DFT results

the bond-breaking step CH3CH(CH3)OH* → CH3C(CH3)OH* + hydrogen adatom on iridium (111) with a preadsorbed CO density of 7.8 nm⁻² (1.03 nm² cell) was studied in optB88-vdW//rev-vdW-DF2 (remark: the same calculation in rev-vdW-DF2 missed its lab check on clean surfaces' barriers; the barrier may be too high, as the path starts above the reactants' lowest state; the layer rearranges into a higher form than its reference, and a lower one may exist; the barrier may be too low, as DFT didn't follow the whole path; any barrier to entering the layer is left out), where its apparent activation barrier, referenced to the gas-phase reactant equals 0.12 eV.
Within rev-vdW-DF2, the dissociation of adsorbed MoO2I2 into adsorbed MoO2I and I on O-precovered Mo(321) (10.8 O atoms per nm²) (1.11 nm² cell) (remark: this method missed its lab check on clean surfaces' barriers; the layer rearranges into a higher form than its reference, and a lower one may exist) is found to have an apparent activation barrier, referenced to the gas-phase reactant of -3.10 eV and a change in transition-state energy from the clean surface, with both energies relative to the gas of 3.77 eV.
Within optB88-vdW//rev-vdW-DF2, the surface step Ru(acac)2(CO)2* → Ru(acac)2(CO)* + CO* on a slab of Ru(0001) carrying 5.0 preadsorbed O atoms per nm² (1.59 nm² cell, acac: acetylacetonate) (remark: the same calculation in rev-vdW-DF2 missed its lab check on clean surfaces' barriers; any barrier to entering the layer is left out) is found to have an apparent activation barrier, referenced to the gas-phase reactant of -2.26 eV.
Within r²SCAN+rVV10//rev-vdW-DF2, the surface step Co(CO)3(NO)(ads) → Co(CO)3(ads) + NO(ads) on Co/Si-terminated CoSi(100) with a preadsorbed CH3 coverage of 5.1 nm⁻² (1.17 nm² cell) (remark: the same calculation in rev-vdW-DF2 missed its lab check on clean surfaces' barriers; the barrier may be too high, as the path starts above the reactants' lowest state; the saddle has no imaginary mode on a rigid slab; the surface itself rearranges; the layer rearranges into a higher form than its reference, and a lower one may exist; any barrier to entering the layer is left out; the slab's lower magnetic state isn't used; further bonds break past the saddle) is found to have an apparent activation barrier, referenced to the gas-phase reactant of -1.84 eV.